Computed values

HSE gives Cu in an interstitial position in tetragonal rutile tin(IV) oxide (in the most stable geometry along its diffusion pathway) (remark: not checked against measurements) a relaxation volume (charge +2, Fermi level at the valence band top) of 8.9 Å³ and a relaxation volume (charge +2, Fermi level at the conduction band bottom) of 26.5 Å³.